| Compound | Case | Theory | Remark | Binding energy (positive if bound) relative to interstitial H 5.0 Å into the amorphous GeO2 (Fermi level at the VBM of Ge) [eV] | Binding energy (positive if bound) relative to interstitial H 5.0 Å into the amorphous GeO2 (Fermi level at mid-gap of Ge) [eV] | Binding energy (positive if bound) relative to interstitial H 5.0 Å into the amorphous GeO2 (Fermi level at the CBM of Ge) [eV] |
|---|---|---|---|---|---|---|
| Ge dangling bond (backed by three O) after H addition, near the GeO₂/Ge(001) interface | 3.6 Å into the amorphous GeO2 from interface 2 | r2SCAN | one site in one model; a nearby site is lower; a lower state of another sort isn't counted; a lower structure may be missing; not checked against measurements | 1.34 | 1.47 | 1.55 |